formula	case	theory	remark	C_Q(¹⁷O) [MHz]
amorphous InGaZnO4	O atom (bonded to 1 In and 2 Ga; to 1 In, 2 Ga and 1 Zn without the defect; 2.51 Å from the defect) at an O vacancy (charge +2; the missing O was bonded to 2 In and 1 Ga; nearest metals In at 2.3 Å, Ga at 2.9 Å, In at 3.0 Å, Ga at 3.7 Å and Ga at 3.8 Å)	HSE06 on r2SCAN geometries	such values missed their lab check; a learned potential made the glass	5.67
a-In2O3	O atom (bonded to 3 In; 3.98 Å from the defect) at interstitial H (charge -1; as a hydroxyl; nearest metals In at 2.7 Å, In at 2.8 Å, In at 2.9 Å, In at 3.0 Å and In at 3.1 Å)	LAK on r2SCAN geometries	such values missed their lab check; a learned potential made the glass; it may ionize in a larger cell; metals trap two of the electrons, and in HSE06 such forms are almost never as stable as charge +1	5.06